Calculated properties

GGA-PBEsol gives YCuAs2 (100) [No. 129] (5.8 Å thick film) a specific surface energy of 1.37 J/m2.

Stillinger-Weber (force field) gives Cd2Hg2SeTe3 (11-20) [No. 160] (11.6 Å thick film) a specific surface energy of 0.51 J/m2.

When ZnTe (F-43m) is measured, the surface energy is 0.56 J/m² ((110) face, fracture energy, fracture experiments). PET-OMat-S (machine-learned potential) predicts that wurtzite ZnTe (11-20) (4.3 Å thick film) has a specific surface energy of 0.17 J/m2.

GGA-PBEsol predicts that the (100) surface of SnSi2CGe2 [I-4m2] (7.3 Å film) has a specific surface energy of 0.50 J/m2.

GGA-PBE gives ScNb (11-20) [No. 187] (6.1 Å thick film) a specific surface energy of 1.35 J/m2.

GGA-PBEsol gives the (010) surface of lautite (CuAsS) [Pnma] (7.5 Å film) a specific surface energy of 0.51 J/m2.

GGA-PBE predicts that L1₁-ordered PtCu (11-20) (8.2 Å thick film) has a specific surface energy of 1.93 J/m2.

GGA-PBEsol gives the (110) surface of cubic Cs3AlF6 [Fm-3m] (9.8 Å film) a specific surface energy of 0.29 J/m2.

r²SCAN predicts that NbWGe2Si2 (100) [No. 12] (8.1 Å thick film) has a specific surface energy of 1.71 J/m2.

DFT-LDA predicts that TlGaTe2 (100) [No. 140] (4.2 Å thick film) (remark: doubtful: it includes the strain energy of another functional's geometry) has a specific surface energy of 0.32 J/m2.

GGA-PBEsol gives YAlO3 (11-20) [No. 167] (7.9 Å thick film) a specific surface energy of 1.43 J/m2.

PBE+D3(BJ) predicts that InAlPAs (11-20) [No. 160] (6.2 Å thick film) (remark: doubtful: it includes the strain energy of another functional's geometry) has a specific surface energy of 0.82 J/m2.

TPSS gives Cd2SeTe (11-20) [No. 156] (6.7 Å thick film) (remark: doubtful: it includes the strain energy of another functional's geometry) a specific surface energy of 0.19 J/m2.

r²SCAN gives ScTaMnCo (110) [No. 99] (8.6 Å thick film) (remark: doubtful) a specific surface energy of 2.47 J/m2.

GGA-PBEsol predicts that the (100) surface of Co2HfSi2 [I4/mmm] (7.4 Å film) has a specific surface energy of 2.89 J/m2.

PET-OMat-S (machine-learned potential) gives TaSiC2 (10-10) [No. 186] (8.3 Å thick film) a specific surface energy of 1.60 J/m2.

PET-OMat-S (machine-learned potential) gives NiCo2SiGe (11-20) [No. 156] (7.6 Å thick film) a specific surface energy of 1.67 J/m2.

DFT-LDA predicts that zinc-blende HgSe (110) (13.0 Å thick film) (remark: doubtful: it includes the strain energy of another functional's geometry) has a specific surface energy of 0.31 J/m2.

r²SCAN predicts that RuNiGe2 (100) [No. 4] (9.5 Å thick film) (remark: doubtful: it includes the strain energy of another functional's geometry) has a specific surface energy of 1.56 J/m2.

RPBE predicts that the (100) surface of NaAlGe [P4/nmm] (6.3 Å film) (remark: doubtful: it includes the strain energy of another functional's geometry) has a specific surface energy of 0.51 J/m2.

GGA-PBEsol gives Cd2SSe (11-20) [No. 160] (8.4 Å thick film) a specific surface energy of 0.36 J/m2.

GGA-PBE predicts that the (11-20) surface of AgIn [P3m1] (6.5 Å film) has a specific surface energy of 0.40 J/m2.

PET-OMat-S (machine-learned potential) predicts that L12 Fe3Pd (111) (4.3 Å thick film) has a specific surface energy of 1.87 J/m2.

GGA-PBEsol gives NbW2Mo (010) [No. 44] (4.5 Å thick film) (remark: doubtful: it includes the strain energy of another functional's geometry) a specific surface energy of 3.12 J/m2.

r2SCAN+D4 predicts that In3Al2P3As2 (11-20) [No. 160] (6.1 Å thick film) (remark: doubtful: it includes the strain energy of another functional's geometry) has a specific surface energy of 0.84 J/m2.

DFT-LDA predicts that the (100) surface of Bi2Se3 [Pnma] (11.7 Å film) (remark: doubtful: it includes the strain energy of another functional's geometry) has a specific surface energy of 0.23 J/m2.

Measurements on the (110) surface of GaP (F-43m) find a surface energy of 1.5 J/m² (single crystal, (110) face, indentation bend fracture). r²SCAN gives cubic GaP (110) (17.3 Å thick film) (remark: doubtful: it includes the strain energy of another functional's geometry) a specific surface energy of 0.91 J/m2.

WC gives the (100) surface of TiTaSi2 [Immm] (8.9 Å film) (remark: doubtful: it includes the strain energy of another functional's geometry) a specific surface energy of 2.25 J/m2.

GGA-PBE predicts that HfTaSi2 (11-20) [No. 166] (3.7 Å thick film) (remark: doubtful: it includes the strain energy of another functional's geometry) has a specific surface energy of 1.73 J/m2.

r²SCAN predicts that Al2CS (11-20) [No. 160] (8.6 Å thick film) (remark: doubtful: it includes the strain energy of another functional's geometry) has a specific surface energy of 1.32 J/m2.

r²SCAN predicts that the (11-20) surface of Sn3C2Ge [P3m1] (5.7 Å film) has a specific surface energy of 0.56 J/m2.

GGA-PBE predicts that CsKBr2 (11-20) [No. 166] (9.9 Å thick film) has a specific surface energy of 0.17 J/m2.